Calculated properties

wurtzite beryllia, vacancy-mediated indium diffusion on the beryllium sublattice, path: the lowest for long-range travel within one plane, charge -1 / r²SCAN (remark: not checked against measurements) / E_mig 2.17 eV
TiN(111), with a full layer of NH in the places of the next N, F atom (bonded to Ti of the surface; one of 2 alike) of reacted ClF3 (split into ClF2 (on Ti) and F (on Ti)), coverage 1.08 per nm² / r²SCAN+rVV10 (remark: an idealized termination; other products may be lower) / adsorbate–surface F–Ti bond length 1.81 Å / z coordinate relative to the highest non-hydrogen atom of the slab without adsorbate 2.5 Å
Ga-Zn-O in the amorphous phase (Ga:Zn at. ratio 2:1), O atom (neighbours Ga at 1.81 Å (which has 4 O), Ga at 1.84 Å (4 O), Zn at 2.04 Å (4 O)), quenched sample no. 1, free of defects, convolved with a 1 eV broadening function, energies calibrated on the observed peak of ZnO / LAK with a full core hole on r²SCAN geometries (remark: such values missed their lab check; a learned potential made the glass) / rising-edge energy at 0.25 Mb in the O K-edge absorption spectrum 532.69 eV / intensity-weighted mean energy of the O K-edge absorption (528–548 eV) 538.67 eV / photon energy of the 1st of 3 absorption maxima at the oxygen K edge 535.0 eV / O K-edge absorption peak energy (2nd of 3 peaks) 539.0 eV / O K-edge photoabsorption peak location (no. 3 of 3) 543.8 eV
bcc tantalum metal, vacancy-mediated chromium diffusion on the tantalum sublattice, path: the lowest for long-range travel / PBEsol (remark: this method missed its lab check) / migration volume (positive if pressure raises the barrier) 2.5 Å3 / strain derivative of the migration barrier for biaxial strain in the (110) plane (tensile positive), minimum over orientations -37 meV/% / dE_m/dε for in-plane biaxial strain, (110) plane (ε > 0 in tension, max. over orientations) -25 meV/% / change in migration barrier per unit tensile strain, uniaxial stress along [100] -9 meV/%
reaction 2 Ni(iPr-dad)2(g) + 3/2 [Al(N(CH3)2)3]2(g) → Ni2Al3(s) + 9 CH3NCH2(g) + 8 CH3CCH(g) + 8 HCN(g) + 33/2 H2(g), iPr-dad: 1,4-diisopropyl-1,4-diazabutadiene / ωB97M-V with measured sublimation enthalpies and rev-vdW-DF2's formation energy of the solid (remark: this method missed its lab check) / reaction enthalpy at 298 K 39.78 eV
wurtzite AlN (P63mc), Y on Al's site next to Zn on Al's site, charge +1, spin 1, about C1 symmetry / PBEsol on HSE06 geometries / total net spin on aluminum atoms 0.04 electrons / total net spin on nitrogen atoms 1.82 electrons / total net spin on yttrium atoms 0.04 electrons / total net spin on zinc atoms 0.10 electrons
WO(C2H5)F3(ads) → WO(C2H4)F3(ads) + H(ads) on the W(110) surface / optB88-vdW//rev-vdW-DF2 (remark: the same calculation in rev-vdW-DF2 missed its lab check) / forward barrier Ea,fwd, referenced to the adsorbed reactant 0.85 eV
amorphous InGaZnO4 generated with a cooling rate of 3 K/ps, O atom (neighbours Ga at 1.84 Å (which has 4 O), Ga at 1.97 Å (5 O), In at 2.15 Å (6 O)), quenched sample no. 8, free of defects, convolved with a 1 eV broadening function, energies calibrated on the observed peak of ZnO / r²SCAN with a full core hole (remark: not checked against measurements; a learned potential made the glass) / O K-edge σ_abs at peak 1 of 4 0.99 Mb / O K-edge absorption cross section at the 2nd of 4 peaks 0.80 Mb / O K-edge XANES peak cross-section (peak 3 of 4) 0.80 Mb / absolute height of the 4th of 4 oxygen K-edge XAS peaks 0.44 Mb
thermal ALD of CuAl2 on Al/Cu-terminated θ-CuAl2(101) from Cu(acac)2, then Al(C2H5)3, doses: 10 Pa for 2 s then 100 Pa for 10 s, with 5 s purges, acac: acetylacetonate / a mean-field microkinetic model on rev-vdW-DF2 (worse than guessing on published processes) (remark: this model missed its lab check; growth from the precursor alone may be false; the precursor already loosens a ligand as it lands; the model has no sink for the precursor's carbon, so any that stays limits growth; saturation is unsure, as dense layers rebuild the surface; no growth of CuAl2, with solid C favoured; that may be false, as this functional puts deposition too far uphill; the co-reactant alone keeps depositing its own metal) / net Al growth per cycle at 200 °C 0.00 atoms/nm² / net Cu growth per cycle at 200 °C 0.00 atoms/nm² / net Al growth per cycle at 300 °C 0.00 atoms/nm² / net Cu growth per cycle at 300 °C 0.00 atoms/nm²
a 6-atom Fe cluster on bare Si(100), with buckled dimers (p(2×2)), lowest form found, unreacted with the surface / r²SCAN+rVV10 (remark: this method missed its lab check; an atom lies within the surface; the lowest form lies wholly beneath the top layer; the intact adatom is only metastable; a larger cell may hold a lower, longer shape; its magnetic state differs between methods; the flat form isn't level) / average adatom–adatom binding energy per atom of the cluster, isolated-adatom reference (positive = attractive) 0.45 eV
Si-terminated ZrSi2(021) with subsurface interstitial O, axes c < a < b, the most weakly bound atom of an adsorbed layer of 9.8 O atoms/nm² (6 per cell), with the others left on the surface, most stable site 2.58 to 5.16 Å deep / RPBE on rescaled rev-vdW-DF2 geometries (remark: the same calculation in rev-vdW-DF2 missed its lab check on pure metals) / energy relative to adsorbed O 2.10 eV
alpha-aluminium oxide, H_O center, orientational average, spin-1/2 defects of charge -2 at 1×10²⁰ cm⁻³, off-site H in a vacancy-interstitial-type geometry, free-carrier scattering omitted / r²SCAN + T-matrix and Boltzmann transport (remark: this method missed its lab check on dopants that give free carriers; the defect's scattering is probably a little low; leaves out scattering by the defect's spin or reorientation) / drop in κ_lat at T = 300 K 36 % / additional thermal resistivity at 300 K 14 m K/kW